First-principles data

According to r2SCAN+rVV10, HgDy6Si2 (#71) has a shear modulus of elasticity of 40 GPa and a Young modulus of 100 GPa.
At the r²SCAN level, ordered Ga1.5Al0.5O3 (#146) shows a shear modulus of elasticity of 116 GPa and a Young modulus of 299 GPa.
At the the study of doping limits (r2SCAN, against HSE06's band edges) level, Zn2PtO4 (P1) shows a p-type pinning energy relative to the VBM of 0.99 eV, an n-type pinning energy below the CBM of 1.07 eV and a lesser of the p-type doping limit above EV and the n-type doping limit below EC of 0.99 eV.
According to LAK, Al2Be13Si13P28 (#1) has a calculated VBM–CBM gap of 0.8 eV.
At the r2SCAN+rVV10 level, BeZnGaAlSbAsTe2 (R3m) shows a heat of formation of -0.4 eV/atom.
At the r2SCAN+U level, CrTiO3 (P-1) shows a volume per atom of 10 A^3/atom.
At the HSE level, SnCrO4F2 (#12) shows a calculated minimum direct band gap of 3.71 eV and a calculated Eg (with SOC) of 3.66 eV.
At the the study of doping limits (r2SCAN+rVV10, against HSE06's band edges) level, ordered Cd0.5Zn0.5SnN2 (#82) shows a p-type pinning energy relative to the VBM of 1.46 eV and an n-type pinning energy below the CBM of -1.75 eV.